Task: estimate the PBE0-D3(BJ) result for the gas-phase reaction Ga(iPr-amd) → Ga + iPr-amd (iPr-amd: N,N'-diisopropylacetamidinato).
Answer: shortest Ga-N distance to the leaving ligand in the reactant 2.122 Å, longest Ga-N distance to the leaving ligand in the reactant 2.131 Å, total Wiberg-Mayer bond order to the leaving ligand 1.07, Bader charge on the leaving ligand in the reactant -0.63 e and electronic dissociation energy to unrelaxed fragments 388 kJ/mol